First-principles data

Formula; Symmetry; Case; Method; Acceptor level (0/-1) above Ev [eV]; Acceptor level (0/-1) below Ec [eV]; Double acceptor level (-1/-2) above Ev [eV]; Double acceptor level (-1/-2) below Ec [eV]
ZrSiO4; I41/amd; La on Zr's site next to Y on Zr's site; DFT-HSE06; 0.46; 5.99; 0.81; 5.65